r2SCAN meta-GGA predicts that Fe<sub>5</sub>Co<sub>4</sub> (space group I4/mmm, tetragonal) has a formation energy from the elements of -0.20 eV per atom.
r2SCAN meta-GGA gives GdSi<sub>62</sub>P (space group R3m, rhombohedral) a formation energy from the elements of 0.02 eV per atom.
r2SCAN+rVV10 predicts that the (010) facet of orpiment (As<sub>2</sub>S<sub>3</sub>) (space group P2<sub>1</sub>/c, monoclinic) has a surface energy of 0.17 J m-2.
HSE06 hybrid DFT gives PbSbF7 (space group P-1) a calculated bandgap energy of 5.42 eV.